Computed values

rhombohedral CoSc7Br12 [R-3], hole-type charge carriers
functional: r2SCAN+SOC
remark: The undoped crystal's own electrons and holes change the coefficient by 10 μV/K or more up to 10¹⁹ per cm³ at 300 K, up to 10²¹ at 600 K and up to 10²¹ at 900 K, and the second set's often at heavier doping and lower temperature too. Those values hang on the gap, and on giving electrons and holes the same relaxation time. r2SCAN usually makes a gap too narrow. HSE06 gives these bands a gap of 0.64 eV
Seebeck coefficient at 600 K (doping 1e+18 per cm³): 157 μV/K
Seebeck coefficient at 600 K (doping 1e+19 per cm³): 160 μV/K
Seebeck coefficient at 600 K (doping 1e+20 per cm³): 182 μV/K
Seebeck coefficient at 600 K (doping 1e+21 per cm³): 168 μV/K

tetragonal Ba4Sn3O10 [I4/mmm], at T = 300 K
functional: DFT (r2SCAN)
median speed (heat carriers along the worst direction): 2.6 km/s
median lifetime (heat carriers along the worst direction): 24 ps